First-principles data

Formula & Case & Theory & Remark & Initial-state oxygen 1s core-electron binding energy minus its mean value in the film without defects [eV] & Initial-state ΔBE(O 1s) vs. the same atom without the defect [eV] \\
\hline
amorphous InGaZnO4 of low density (5.53 g/cm³) & O atom (bonded to 3 Ga; 3.86 Å from the defect) at interstitial H (charge +1; as a hydroxyl; nearest metals In at 2.6 Å, Ga at 2.6 Å, In at 3.0 Å, Ga at 3.0 Å and Zn at 3.5 Å) & r²SCAN & not checked against measurements; a learned potential made the glass; includes a lasting rearrangement of the glass; without the cell's charged background, about 0.2 eV higher per unit of positive charge; with the core hole its sign may differ & -0.18 & -0.02 \\